We ran r²SCAN on the Cl-for-O substitution in amorphous Ga-Zn oxide with 1 Ga to every 2 Zn (n-type limit (E$_F$ at the CBM), ½Cl$_2$ and ½O$_2$ reservoirs, O site with pre-defect bonds to Zn of 1.90, 1.92, 1.95 and 2.04 Å) (remark: a learned potential made the glass; not checked against measurements; one site in one model; includes a lasting rearrangement of the glass) and found that its energy of formation for charge state +1 is 1.26 eV.

When L12 ScIr$_3$ (Pm$\bar{3}$m) is calculated with GGA-PBEsol (remark: not checked against measurements), the square of the Drude plasma energy, (ħω_p)² is 44.1 eV².